DFT results

| Formula | Space group | Case | Theory | Remark | Result |
|---|---|---|---|---|---|
| copper | No. 225 | copper vacancy paired with vanadium on a lattice site, in the lowest form on its migration path | GGA-PBEsol | this method missed its lab check | defect relaxation volume -1.2 Å^3 |
| hexagonal gallium(III) nitride | - | interstitial calcium atom (Ca_{i}), in the lowest form on its migration path | HSE | not checked against measurements | ΔV_rel (q = +2, EF = EV) 19.5 Å^3; relaxation volume for q = +2, EF at the CBM 31.7 Å^3 |
| β-gallia | - | nitrogen-nitrogen pair (NO–NO), in its lowest form at each charge | HSE | the pair may not be bound; not checked against measurements | ΔV_rel (q = -2, EF = EV) 8.0 Å^3; relaxation volume for q = -2, EF at the CBM -6.9 Å^3; formation energy shift per percent of tensile biaxial (001) strain, q = -2, at EF = EV -136 meV/%; strain derivative of the defect formation energy under uniaxial tension along [100], charge state -2, Fermi level at the VBM -53 meV/% |
| zirconium boride | No. 191 | interstitial hydrogen atom (H_{i}), most stable site, H next to 1 B | r²SCAN | rough, from a coarse k-mesh | defect relaxation volume 2.3 Å^3 |
| cubic diamond (carbon) | - | gold on a lattice site (AuC), in its lowest form at each charge | r²SCAN | - | relaxation volume in charge state 0 15.8 Å^3; biaxial strain coefficient of the formation energy, (001) plane, tensile strain positive, charge state q = 0 -794 meV/%; formation energy change per unit tensile strain under [110] uniaxial stress, defect charge 0 -392 meV/% |
| alpha-quartz silicon dioxide | - | oxygen-arsenic pair (O_{i}–As_{Si}), in its lowest form at each charge | HSE | not checked against measurements | ΔV_rel (q = -1, EF = EV) 29.3 Å^3; relaxation volume for q = -1, EF at the CBM 12.5 Å^3; formation energy shift per percent of tensile biaxial (001) strain, q = -1, at EF = EV -169 meV/%; strain derivative of the defect formation energy for uniaxial stress along [100] (tensile strain positive), charge state -1, EF at the VBM, minimum over defect orientations -100 meV/%; strain coefficient of the formation energy (tension positive) for uniaxial loading along [100] with free lateral relaxation, most positive over orientations, charge -1, Fermi level at EV -67 meV/% |
| scandium trialuminide | No. 221 | Mg substituting for Al at the (111) antiphase boundary, with a shift of 1/2[1-10] | r2SCAN (VASP) | - | V_rel (far from the fault) 5.6 Å^3 |
| B2 NiAl | Pm-3m | vanadium (V, which isn't a vacancy) on Ni's site | GGA-PBEsol | not checked against measurements | defect relaxation volume 5.9 Å^3; local magnetic moment on the solute atom 1.6 Bohr magnetons; defect-induced change in total magnetic moment 2.3 Bohr magnetons; slope of the defect formation energy versus biaxial strain in the (001) plane (tensile positive) -45 meV/%; strain derivative of the defect formation energy under uniaxial tension along [100] -13 meV/% |
| θ-CuAl2 | I4/mcm | P on Al's site | RPBE | not checked against measurements | defect relaxation volume -2.3 Å^3; slope of the defect formation energy versus biaxial strain in the (001) plane (tensile positive) 58 meV/%; strain derivative of the defect formation energy under uniaxial tension along [100] 19 meV/% |
| diamond cubic elemental silicon | - | magnesium on a lattice site (MgSi), in its lowest form at each charge | r²SCAN | - | relaxation volume in charge state 0 11.6 Å^3; biaxial strain coefficient of the formation energy, (001) plane, tensile strain positive, charge state q = 0 -88 meV/%; rate of change of the formation energy with uniaxial-stress tensile strain along [110], q = 0, lowest value over orientations -53 meV/%; maximum ∂E_form/∂ε over orientations, uniaxial tension along [110] with lateral relaxation, charge state 0 -30 meV/% |
| periclase (magnesia) | - | hydrogen-hydrogen pair (H_{i}–H_{i}), in its lowest form at each charge | r²SCAN | the pair may not be bound; not checked against measurements | ΔV_rel (q = -2, EF = EV) 23.5 Å^3; relaxation volume for q = -2, EF at the CBM 3.9 Å^3; (dE_f/dε_∥)_min over orientations, (001) biaxial strain, tension positive, q = -2, EF = E_VBM -403 meV/%; largest (most positive) strain derivative of the formation energy among defect orientations, (001) biaxial tension, charge state -2, Fermi level at the valence band maximum -306 meV/%; strain derivative of the defect formation energy for uniaxial stress along [110] (tensile strain positive), charge state -2, EF at the VBM, minimum over defect orientations -194 meV/%; strain coefficient of the formation energy (tension positive) for uniaxial loading along [110] with free lateral relaxation, most positive over orientations, charge -2, Fermi level at EV -145 meV/% |
| wurtzite aluminium nitride | No. 186 | magnesium-boron pair (MgAl–BAl), in its lowest form at each charge | r²SCAN | not checked against measurements | ΔV_rel (q = -1, EF = EV) -5.2 Å^3; relaxation volume for q = -1, EF at the CBM -11.9 Å^3; formation energy shift per percent of tensile biaxial (001) strain, q = -1, at EF = EV -21 meV/%; strain derivative of the defect formation energy for uniaxial stress along [100] (tensile strain positive), charge state -1, EF at the VBM, minimum over defect orientations -21 meV/%; strain coefficient of the formation energy (tension positive) for uniaxial loading along [100] with free lateral relaxation, most positive over orientations, charge -1, Fermi level at EV 4 meV/% |